Compound  Space group  Theory  Theoretical bandgap energy [eV]
Cs2AgSbCl6 double perovskite  Fm-3m  DFT-HSE06  2.3